Simulation summary

- ordered Sc₀.₅In₀.₅N in I4₁/amd, (001)-oriented surface, slab thickness = 9.1 Å: DFT-PBEsol E_vac − E_CBM 3.62 eV
- VW₃Si₈ in Immm, (010)-oriented surface, slab thickness = 11.8 Å: rev-vdW-DF2 E_vac − E_F 4.62 eV
- RuIr in P6̄m2: DFT-PBEsol unit-cell edge length a 2.707 angstrom, lattice parameter c 4.319 angstrom
- anatase-type zirconia in I4₁/amd, (110)-oriented surface, slab thickness = 4.2 Å: DFT (LDA) surface energy γ 2.03 J m-2 [experiment: ZrO2 (amorphous): mean surface energy = 0.7 J/m² (surface enthalpy, derived from calorimetric data)]
- P2-type sodium cobalt oxide: DFT-PBE calculated band gap 0.85 eV
- BaHg in Pm-3m, neutral Hg vacancy, 32-atom cell, Ba-rich: DFT-PBEsol formation enthalpy 0.14 eV
- Si5C3Sn2 in Cm: MACE-MPA-0 (machine-learned potential) K_0 37 GPa
- Sn3GeO4, sheet: DFT-PBEsol (remark: doubtful: the cell and its end members may not have kept one structure) mixing energy relative to isostructural SnO and GeO sheets -1.219 meV per atom
- alpha-mercurous molybdate, two-dimensional crystal, 2-layer: r2SCAN+rVV10 calculated smallest valence-to-conduction band gap at the same k-point 2.441 eV
- 2H-molybdenum diselenide in P6₃/mmc, point defect Bi_Mo, +3% (0001) epitaxial strain, dopant fraction 1/8: PBE+D3(BJ) unit-cell edge length a 3.377 angstrom, lattice parameter c 12.58 angstrom, average distance from the dopant site to its 6 nearest neighbors 2.766 angstrom, relative change in volume per atom 0.076 %
- ordered In₀.₂Ga₀.₄Al₀.₄As in R3m, (112̄0)-oriented surface, slab thickness = 4.1 Å: DFT (r2SCAN) E_vac − E_CBM 3.58 eV
- GaAlO3 in R-3, (10-11) surface, 16.1 Å film: revPBE+D3(BJ) (remark: doubtful: it includes the strain energy of another functional's geometry) surface energy γ 2.52 J m-2